ωB97X-D3(BJ) gives gaseous NbPhF4⁻ (doublet, anion of: tetrafluoro(phenyl)niobium) a Nb–C distance (center to ligand) of 2.182 Å, a length of the shortest bond between central Nb and ligand F of 1.898 Å, a longest Nb–F distance from the central atom to a ligand of 1.993 Å, a θ<sub>min</sub>(C–Nb–F) of 91 °, a largest C–Nb–F bond angle of 111 ° and a smallest fluorine–niobium–fluorine angle of 90 °.

ωB97X-D3(BJ) gives the product complex of the gas-phase protolysis NbCp(CO)4 + HCOOH → Nb(HCOO)(CO)4 + CpH (spin singlet) a Nb–C separation for the bond that undergoes scission in the reaction of 2.31 Å, a MBO of the Nb–C bond that breaks in the reaction of 2.38, a H–O separation for the bond that undergoes scission in the reaction of 4.60 Å, a MBO of the H–O bond that breaks in the reaction of 0.00, a r_Nb–O (bond formed during the reaction) of 2.25 Å and a Mayer bond order of the Nb–O bond formed in the reaction of 0.65.